Calculated properties

(100) Mn3PdP4 surface [P2_1/m, #11] by DFT-r2SCAN → work function 4.8 eV
Gd2TaO5 [C2/m, #12] by DFT-r2SCAN → atomic volume 14 Å³ per atom
MnCuZnP2 [P42/nmc] by r2SCAN+rVV10 → atomic volume 17 Å³ per atom
MnFeGa2Rh4O12 [P-6m2, #187] by DFT-HSE06 → max. atomic moment 3.75 Bohr magnetons, μ_0M_s 0.00 T
HfTaCo2 [Fm-3m] by DFT-r2SCAN → crystal density 13.11 g/cm³, decomposition energy ΔEd (compound minus competing phases) 44 meV atom⁻¹, cohesive energy of the solid 6.21 eV atom⁻¹, N(EF) 0.80 per eV per atom
scheelite scandium vanadate, wavelength: 589 by DFT-HSE06 → refractive index n at 589 nm from the HSE06 band structure 2.33, HSE06 birefringence at 589 nm 0.188
V3Co2Ru6Zn [P-3m1, #164] by DFT-r2SCAN (remark: the magnetic order is undecided) → magnetic moment per atom 0.0 μB per atom
InMoO3 [R-3] by r2SCAN+U → magnetic moment per atom 0.0 μB per atom
(105) Co2Be surface [I4/mmm, #139] by DFT-r2SCAN → E_surf 2.5 J/m^2
LiMnOs3 [P-3m1, #164] by DFT-r2SCAN → atomic volume 15 Å³ per atom
Sb5B24O2N22Br6F [P1] by r2SCAN+rVV10 → crystal density 3.39 g/cm³, decomposition energy ΔEd (compound minus competing phases) 22 meV atom⁻¹, cohesive energy of the solid 6.08 eV atom⁻¹
Co2Hf2NbN5 [P2_1/m, #11] by DFT-r2SCAN → crystal density 9.79 g/cm³, decomposition energy ΔEd (compound minus competing phases) 77 meV atom⁻¹, cohesive energy of the solid 6.34 eV atom⁻¹, N(EF) 0.17 per eV per atom